r2SCAN predicts that C on P's site next to Si on In's site in zinc-blende InP (F-43m) (charge 0, C3v symmetry, atom: the defect's C, with 1 Si and 3 In as neighbours) (remark: further local modes may be missing) has an ω_E (stiffest axis, all other atoms clamped) of 603 cm-1, an Einstein wavenumber along the intermediate principal axis (all other atoms fixed) of 458 cm-1 and an Einstein wavenumber along the softest principal axis (all other atoms fixed) of 457 cm-1.

r2SCAN predicts that a pair made of a native O interstitial and a native O interstitial in β-gallium oxide (C2/m) (charge 0, at a 3-fold site of O, C1 but nearly Cs symmetry, atom: the other of the defect's two O, with 1 O and 1 Ga as neighbours) has an ω_E (stiffest axis, all other atoms clamped) of 696 cm-1, an Einstein wavenumber along the intermediate principal axis (all other atoms fixed) of 477 cm-1 and an Einstein wavenumber along the softest principal axis (all other atoms fixed) of 206 cm-1.

HSE06 at r2SCAN's lattice gives a pair made of B at a substitutional site and Si at a substitutional site in C (carbon) (Fd-3m) (charge +1, C3v symmetry, atom: the defect's B, with 3 C and 1 Si as neighbours) an ω_E (stiffest axis, all other atoms clamped) of 1031 cm-1.

r2SCAN gives Al on Y's site next to Ge on Y's site in cubic Y2O3 (Ia-3) (charge +1, C1 symmetry, atom: the defect's Al, with 5 O as neighbours) an ω_E (stiffest axis, all other atoms clamped) of 441 cm-1, an Einstein wavenumber along the intermediate principal axis (all other atoms fixed) of 398 cm-1 and an Einstein wavenumber along the softest principal axis (all other atoms fixed) of 306 cm-1.